Computed values

We ran LAK with a full core hole on r²SCAN geometries on an O atom (neighbours Ga at 1.93 Å (which has 4 O), In at 2.10 Å (6 O), In at 2.17 Å (6 O), In at 2.34 Å (7 O)) in amorphous In-Ga oxide (In:Ga = 2:1) (defect-free, quenched sample 4, 1 eV broadening, energy scale calibrated to ZnO's measured peak) (remark: such values missed their lab check; a learned potential made the glass) and found that its oxygen K-edge XAS onset (0.25 Mb cross-section threshold) is 532.34 eV, its O K-edge XAS centroid (528–548 eV) is 538.57 eV, its X-ray absorption peak energy E_p (O K edge, 1st of 2 peaks) is 534.0 eV and its O K-edge XAS peak position (peak 2 of 2) is 538.2 eV. When a vacancy–boron defect pair (V_Mg–B_Mg) in MgO (magnesium oxide) (charge -1, atom: B with 3 O at 1.39 to 1.46 Å and 2 Mg at 2.39 Å, part of the defect) is calculated with HSE06 ΔSCF on r²SCAN geometries (remark: such values missed their lab check, which had only other elements), the B 1s core-level binding energy shift relative to substitutional B on the Mg site in charge state +1 is -1.25 eV. When the adsorbed product of the step HfCl4 → HfCl3* + Cl* on clean InAs(110) (adsorbed at a surface density of 0.64 × 10¹⁴ per cm²) is calculated with r²SCAN on r²SCAN+rVV10 geometries (remark: the product may have lower forms), the ΔE_vac relative to the adsorbate-free surface is 0.22 eV. When Ga on Si's site next to interstitial Mn in diamond cubic Si (Fd-3m) (net spin 5 μB at charge +1 and 4 μB at charge 0) is calculated with HISS (remark: from an extrapolated curve; such barriers missed their lab check, and real ones can be far lower), the classical thermal barrier for electron capture from the 1D configuration-coordinate model, starting charge state +1 is 0.10 eV.